Calculated properties

1. wurtzite gallium mononitride in P63mc, Fe on the Ga site adjacent to B on the Ga site, charge -1, spin 2, about C1 symmetry, nucleus: Ga with 4 N at 1.90 to 2.01 Å, 3.09 Å from the atom with the most spin: DD-PBE0 on HSE06 geometries (remark: the isotropic part lacks core polarization) isotropic ⁶⁹Ga hyperfine coupling a 7.58 MHz, axial ⁶⁹Ga hyperfine coupling b (A∥ = a + 2b) 0.54 MHz